- Er2S3 in Pnma: HSE06 (remark: 4f levels left out) calculated band gap 1.38 eV [experiment: Er2S3 (monoclinic, P21/m): band gap = 2.58 eV (single crystal)]
- monoclinic sodium lanthanum yttrium sulfide (Na3La2YS6) in C2/m: r2SCAN electron density of states mass 1.5 m_e, effective density of conduction states at 300 K 4.5e+19 per cm³, distance to the next conduction band 0.30 eV, hole mass 1.7 m_e, hole density of states mass 4.9 m_e, effective density of valence states at 300 K 2.8e+20 per cm³